Computed values

formula	symmetry	theory	remark	E$_{f}$ [eV/atom]
hexagonal tungsten tantalum sulfide WTa$_{3}$S$_{8}$	P-6m2	r2SCAN+rVV10	-	-1.2
rhombohedral tin scandium telluride SnSc$_{2}$Te$_{4}$	R3m	vdW-DF-cx	-	-1.0
rhombohedral Li$_{2}$Lu$_{2}$Pd$_{2}$SiGe	R3m	PET-OMat-S (machine-learned potential)	-	-0.7
monoclinic Fe$_{2}$Co$_{3}$Ga intermetallic	C2/m	r²SCAN	doubtful: it includes the strain energy of another functional's geometry	-0.1
monoclinic cobalt nickel silicide Co$_{5}$NiSi$_{6}$	C2/m	GGA-PBEsol	-	-0.5
CrPd12Zn3	P4/mmm	PET-OMat-S (machine-learned potential)	-	-0.3
cubic calcium lead tin oxide CaPbSn$_{2}$O$_{6}$	Fm-3m	GGA-PBEsol	-	-1.8
tetragonal Ga$_{2}$CS	P-4m2	HSE	doubtful: it includes the strain energy of another functional's geometry	-0.2